Calculated properties

LAK on r²SCAN geometries run on amorphous In-Zn oxide (In:Zn = 1:3), O atom (bonded to 1 In and 3 Zn; 2.44 Å from the defect) at interstitial H (charge -1; as a hydroxyl; nearest metals Zn at 2.4 Å, Zn at 2.4 Å, Zn at 2.7 Å, Zn at 2.8 Å and Zn at 2.9 Å) (remark: such values missed their lab check; a learned potential made the glass; it may ionize in a larger cell; metals trap two of the electrons, and in HSE06 such forms are almost never as stable as charge +1; includes a lasting rearrangement of the glass) finished: ¹⁷O C_Q = -3.01 MHz
ωB97M-V/SMD//B3LYP-D4 run on SiGe etching by aqueous HF2⁻ plus NH4⁺ (cluster GeH3-SiH3, Ge-Si bond broken), direct reaction with 1 M pre-associated etchant without forming an adduct, 3 extra explicit solvent waters (remark: this method missed its lab check) finished: electronic energy ΔE of the prereaction complex referenced to the free reactants = -17.6 kJ mol⁻¹, electronic energy of the transition state with respect to the isolated reactants, Ge-F bond forming while Ge-Si breaks with a single H transfer = 122.5 kJ mol⁻¹, electronic energy ΔE of the product complex referenced to the free reactants = -30.0 kJ mol⁻¹
HSE06 on r²SCAN geometries run on amorphous multicomponent oxide with In, Ga and Zn cations in a mole ratio of 1:1:2, In atom (bonded to 5 O; 3.10 Å from the defect) at interstitial H (charge -1; as H on metal; nearest metals Ga at 1.7 Å, Zn at 2.2 Å, In at 2.2 Å, Zn at 2.8 Å and In at 3.1 Å) (remark: such values missed their lab check, which had only other elements; a learned potential made the glass; usually not the lowest form at this charge; the sign means little, as η is near 1) finished: nuclear quadrupole interaction constant C_Q(¹¹⁵In) = -208 MHz
RPBE run on F at the Cu(111)/TaN(0001) coincidence interface with N-terminated WC-type TaN, Γ = 1/0.66 atoms/nm², 4:3 interface supercell, twisted by 30°, TaN lattice strained -0.6% and -0.6% (remark: not checked against measurements; an idealized interface, with no sites tried inside the TaN) finished: E_seg at the most favorable segregation site, relative to a substitutional site in bulk Cu (negative if bound) = -0.69 eV
LAK on r²SCAN geometries run on amorphous multicomponent oxide with In, Ga and Zn cations in a mole ratio of 1:4:1, Ga atom (bonded to 4 O; 3.48 Å from the defect) (the lower in coupling of 2 such) at an O vacancy (charge +2; the missing O was bonded to 3 Ga; nearest metals Ga at 2.4 Å, Ga at 2.7 Å, Ga at 2.9 Å, Ga at 3.3 Å and Ga at 3.5 Å) (remark: such values missed their lab check; a learned potential made the glass) finished: ⁷¹Ga QCC (C_Q) = 19.4 MHz
one-shot HSE06 on r²SCAN+rVV10 orbitals and geometries run on unsupported (001) nanosheet comprising 6 cationic layers of m-ZrO2 (P21/c), (2×1) slab cell, clean, 1 Sr-for-Zr substitution and 1 V_O per 54 Å² surface unit cell, dopants at the slab centre (remark: not checked against measurements; the doped film is only metastable; the k-mesh can miss a band edge) finished: depth of the valence band maximum below the higher of the two surface vacuum levels = 8.87 eV, ionisation energy on the lower-vacuum-level side = 8.28 eV, E_vac − E_CBM at the surface with the higher vacuum level = 3.91 eV, E_EA on the low-vacuum-level side of the slab = 3.32 eV, theoretical energy band gap (counting any surface states) = 4.96 eV
r²SCAN+rVV10 run on otherwise H-saturated Si(001)(2×1) containing SB steps without rebonding, reaction SiCl3* + H* → SiCl2* + HCl(g) (elimination from an adsorbed fragment; the group's Cl leaves with the other site's H) at two neighbouring atoms of a step's edge (Si-SiCl3 and Si-H), 4.73 nm² surface cell (remark: not checked against measurements; a lower path may exist) finished: energy barrier = 3.20 eV
PBEsol on r²SCAN geometries run on Nb2N (P-31m), La migration by the vacancy mechanism, on Nb's site, paired with a vacancy of Nb, rich limits set by the pure elements or spontaneous vacancies, ignoring other compounds (remark: the same calculation in r2SCAN missed its lab check; diffusion in real samples may be far faster) finished: activation energy for diffusion including vacancy formation in the niobium-rich limit = 6.01 eV, activation energy for diffusion including vacancy formation in the nitrogen-rich limit = 4.40 eV
ωB97X-D3(BJ) run on gaseous Ru(CH3CH2O)F4 finished: total dipole moment = 3.66 D
ωB97M-V/SMD//B3LYP-D4 with no outer waters and a literature proton hydration energy run on acid dissociation [WO(H2PO4)2(OH)2(H2O)] ⇌ [WO2(H2PO4)2(OH)(H2O)]⁻ + H⁺ in water, ligand, in any protonation state: phosphate (remark: this method missed its lab check; the method's mean absolute error on like measurements is 4.1 log units) finished: acid dissociation constant (pKa) at 25 °C = -6.4, standard Gibbs energy of reaction (Δ_rG°) at 25 °C = -36.5 kJ mol⁻¹
r²SCAN run on CoSi (P213), B trapped at a vacancy of Si, B next to 7 Co and 6 Si finished: shortest B-Co interatomic distance = 2.18 Å, shortest B-Si interatomic distance = 2.66 Å, B–vacancy distance (vacancy on the nearest ideal Si site) = 0.08 Å
PBEsol run on Si at the coincidence interface of Ir(111) with bcc Ta(110), one solute atom per 0.77 nm², matched at 6:5 surface cells, rotated by 19.5°, Ta strained by 0.8% and -1.3% (remark: not checked against measurements; an idealized interface, with no sites tried inside the Ta) finished: E_seg at the most favorable segregation site, relative to a substitutional site in bulk Ir (negative if bound) = -0.24 eV
PBEsol on HSE06 geometries run on C (Fd-3m, #227), S–Si defect pair (SC–SiC), charge -1, spin 1/2, about Cs symmetry, nucleus: C with 3 C at 1.45 to 1.53 Å and 1 S at 1.72 Å, 2.98 Å from the atom with the most spin, mean of 2 alike finished: isotropic ¹³C hyperfine coupling constant = 2.05 MHz, ¹³C anisotropic hyperfine parameter b (A∥ = a + 2b) = 1.81 MHz, spin density integrated over the atom's Voronoi cell = 0.019 electrons
harmonic transition-state theory on rev-vdW-DF2 run on O2* → 2 O* on Me-amd-precovered Ir(111) (2.5 Me-amd nm⁻²), 1.61 nm² cell, Me-amd: N,N'-dimethylacetamidinate (remark: this method missed its lab check on clean surfaces' barriers; any barrier to entering the layer is left out) finished: log10 of the reactive uptake coefficient at 300 °C, excluding site blocking by the layer = 0.0
r²SCAN+rVV10 run on bare β-Ga2O3(010), surface Ga atom (bonded to 3 O, and to O of the adsorbate; 0.2 Å below the adsorbate-free surface's top heavy atom; one of 2 alike) beside intact adsorbed Mo(CO)6, coverage 0.73 per nm² (remark: the surface is metastable, as it has a lower form) finished: min. Ga-O bond distance = 1.76 Å, maximum bond distance r_max(Ga–O) = 1.86 Å, distance from surface Ga to the bonded O atom of the adsorbate = 1.98 Å
LAK on r²SCAN geometries run on MgZnO2 in space group Pmc2₁ doped to 2.6×10²¹ cm⁻³ with Nb on the Mg sublattice (12.5% of sites), long-range-ordered alloy, regularly spaced neutral dopants, constrained to the pristine r2SCAN cell, no SO coupling (remark: not checked against measurements) finished: penetration of the Fermi level into the rigid conduction band of the undoped host filled with as many electrons = 1.553 eV, rigid-band density of states at the Fermi level of the undoped host at the same electron concentration = 3.4e+21 per eV per cm³
LAK on r²SCAN geometries run on amorphous oxide of In and Zn in the atomic ratio 1:2, O atom (bonded to 1 In and 3 Zn; 3.39 Å from the defect) at an O vacancy with one H 3.9 Å away (charge -1; as H on metal; the missing O was bonded to 1 In and 3 Zn; the metals nearest to the vacant site are In at 1.7 Å, Zn at 1.8 Å, In at 2.4 Å, In at 2.5 Å and Zn at 3.2 Å) (remark: such values missed their lab check; a learned potential made the glass; it may ionize in a larger cell; metals trap two of the electrons, and in HSE06 such forms are almost never as stable as charge +1; includes a lasting rearrangement of the glass) finished: ¹⁷O C_Q = 2.39 MHz
r²SCAN+rVV10 run on Ge/NiSi(010) (single adatom, clean surface, Pnma setting with b shortest) (remark: probably depends on the cell's size; the thin slab distorts; the surface is metastable, as it has a lower form) finished: distance to the closest Si atom at the transition state for the easiest surface hop = 2.33 Å, height above the topmost atom of the clean surface at the saddle point of the lowest-barrier hop = 1.36 Å, Bader charge in the transition state (TS) of the easiest hop = -0.05 e, absolute Hirshfeld spin moment of the adatom at the saddle point of the easiest hop = 0.00 Bohr magnetons
r²SCAN run on amorphous multicomponent oxide with In, Ga and Zn cations in a mole ratio of 1:3:2, 24 Zn atoms, pristine structure from quench run 6 (remark: not checked against measurements; a learned potential made the glass) finished: initial-state Zn 1s core-electron binding energy (CEBE) relative to the mean of all Zn atoms, averaged across the 15 with bonds to 4 O = 0.01 eV, initial-state Zn 1s core-electron binding energy (CEBE) relative to the mean of all Zn atoms, averaged across the 9 with bonds to 5 O = -0.02 eV
r²SCAN + Kubo-Greenwood on PBEsol geometries run on CoAl (Pm-3m), antisite disorder, long-range order parameter 0.51, where 1 is ordered and 0 random, begun with parallel moments, atoms at rest, averaged over directions (remark: not checked against measurements; functionals differ widely on it; a cell changed shape, which a film might not allow; this functional tends to overestimate metals' moments) finished: spin-resolved residual resistivity for spin aligned with the starting magnetization = 100 micro-ohm cm, spin-resolved residual resistivity for spin opposite to the starting magnetization = 980 micro-ohm cm
CCSD(T)//ωB97X-D3(BJ) run on the gas-phase dissociative ionization e⁻ + LaCl2(OiPr) → LaCl2⁺ + OiPr + 2 e⁻ (remark: not checked against measurements) finished: thermochemical threshold at 0 K = 11.11 eV
harmonic transition-state theory on rev-vdW-DF2 run on CH3CH(CH2)CH3 ligand loss, Al(CH3CH(CH2)CH3)2(C5H4Et)(ads) → Al(CH3CH(CH2)CH3)(C5H4Et)(ads) + CH3CH(CH2)CH3(ads), on the Al-terminated NiAl(100) surface (remark: this method missed its lab check on barriers; a bond is so stretched that an adsorbate may be little more than its pieces; an adsorbate's ring lies on the surface, and has nearly left its metal; no saddle was found on the path) finished: log10 k_fwd (s⁻¹) at 200 °C = 12.7, log10 k_fwd (s⁻¹) at 300 °C = 12.9, log10 k_fwd (s⁻¹) at 400 °C = 13.0
PBEsol ΔSCF on HSE06 geometries run on SiO2-on-silicon system with (111) substrate orientation, O atom (bonded to 2 Si at 1.62 to 1.67 Å with an angle of 137°; 3.2 Å from the defect's centre; 0.8 Å into the amorphous SiO2 from the interface) at interstitial H (charge -1; 2.4 Å into the amorphous SiO2 from the interface) in a stack (remark: atoms' shifts narrowly missed their lab check; one small model of the interface; a bond of the stack has broken) finished: E_B − ⟨E_B⟩ for O 1s (average taken inside the amorphous SiO2 without the defect) = -1.42 eV, initial-state term of the O 1s XPS chemical shift, measured from the mean peak position within the amorphous SiO2 layer of the model without the defect = -0.26 eV, final-state relaxation component of the oxygen 1s photoemission shift from the average line inside the amorphous SiO2 before the defect is introduced = -1.16 eV
PBEsol run on perovskite SrTiO3 with 4 Pb for Sr in 8 formula units, one quasi-random cell, stress-free, space group P42mc, pseudocubic axes a ≤ b ≤ c (remark: the same calculation in r2SCAN+rVV10 missed its lab check; the cell is polar, so this may be a frozen ferroelectric's response; omits the quantum motion that keeps real SrTiO3 non-polar) finished: polar soft-mode frequency ω_SM along a = 78 cm-1, soft-mode frequency ω_s in the b direction = 78 cm-1, soft-mode frequency along the c axis = 113 cm-1, fraction of the a-axis ionic permittivity due to the soft mode = 0.22, soft-mode fraction of the ionic dielectric constant along b = 0.22, ratio of the soft-mode dielectric strength to the ionic permittivity along c = 0.10
r²SCAN+rVV10 on rev-vdW-DF2 geometries run on pristine (111) facet of Au, ordered monolayer of C6H6O (R-OH → RO* + ½ H2, R = phenyl), 4.58 molecules/nm², 2 per cell (remark: not checked against measurements; without the herringbone reconstruction) finished: ΔE_rxn per molecule (vs uncoated surface + gas, negative if favourable) = 0.38 eV, bare-substrate work function = 5.29 eV
r²SCAN+rVV10 run on hydroxylated α-cristobalite SiO2(101) (single silanols, 4.9 OH/nm²), band of the C-C stretch of CH3 bonded to C (the lower in wavenumber of 2 such; one mode per cell) at the reacting site after the step O-H* + Ru(EtCp)(dmpd) → O-Ru(dmpd)* + EtCpH (dmpd = 2,4-dimethylpentadienyl), cell area 1.6 nm² (remark: not checked against measurements; the product may have lower forms) finished: infrared intensity per cell for polarization perpendicular to the surface = 0.9 km/mol
LDA run on Be-Zr codoped zincblende AlN with 4.17% and 4.17% of the cations replaced, respectively, fully relaxed Al44Be2Zr2N48 supercell, one special quasi-random structure (remark: not checked against measurements) finished: cell length a = 4.354 Å
CCSD(T) with measured sublimation enthalpies and rev-vdW-DF2's formation energy of the solid run on reaction Ti(CH3)2Cp2(g) + 10 SiH2Cl2(g) → TiSi(s) + CpH(g) + 2 SiHCl3(g) + 7 SiCl2(g) + 7 CH4(g) finished: enthalpy of reaction at 298 K = 4.41 eV
r²SCAN on r²SCAN+rVV10 geometries run on adsorbate-free Ge(100) with buckled Ge-Ge dimers in a p(2×2) arrangement, surface Ge atom (bonded to 3 Ge, and to C of the adsorbate; 0.4 Å below the adsorbate-free surface's top heavy atom) beside reacted AlEt3 (split into C4H10Al (on Ge) and C2H5 (on Ge)), 0.78 nm⁻² coverage (remark: other products may be lower) finished: net Bader charge of the germanium atom in the ground state = 0.38 e, Bader charge of Ge with the core hole (hole charge included) = 0.05 e
optB88-vdW//rev-vdW-DF2 run on elementary step WO2(C2H5)Cl* + H* → WO2Cl* + C2H6* on W(110) (remark: the same calculation in rev-vdW-DF2 missed its lab check) finished: reaction barrier referenced to the separately adsorbed reactants = 1.60 eV
r²SCAN+rVV10 run on pristine copper (111) substrate, surface Cu atom (bonded to 9 Cu, and to W of the adsorbate; 0.2 Å below the adsorbate-free surface's top heavy atom) beside intact adsorbed WCl5, 1.14 nm⁻² coverage (remark: may be in another magnetic state) finished: shortest Cu–Cu bond length = 2.38 Å, d_max(Cu–Cu) = 2.56 Å, distance from surface Cu to the bonded W atom of the adsorbate = 2.55 Å
LAK with a full core hole on r²SCAN geometries run on amorphous In-Ga-Zn oxide (In:Ga:Zn = 1:1:4), O atom (neighbours Ga at 1.82 Å (which has 4 O), Zn at 1.90 Å (3 O), Zn at 1.95 Å (4 O); 3.13 Å from the defect) at an O vacancy (charge 0; the missing O was bonded to 3 Zn; nearest metals Zn at 1.6 Å, Zn at 1.7 Å, Zn at 2.1 Å, Zn at 3.0 Å and Zn at 3.0 Å) (remark: such values missed their lab check; a learned potential made the glass) finished: chemical shift of the O K absorption edge onset vs. the same atom with the defect absent = -0.37 eV, O K-edge absorption centroid shift relative to the same atom without the defect = 0.20 eV